First-principles data

baddeleyite-type hafnium oxide, copper–magnesium defect pair (Cu_i–Mg_Hf), charge +2, spin 1/2, about C1 symmetry, nucleus: O with 1 Cu at 1.81 Å, 2 Hf at 2.17 to 2.27 Å and 1 Mg at 2.23 Å, 2.71 Å from the atom with the most spin by r2SCAN on HSE06 geometries -> C_Q(¹⁷O) -7.09 MHz, spin density integrated over the atom's Voronoi cell 0.064 electrons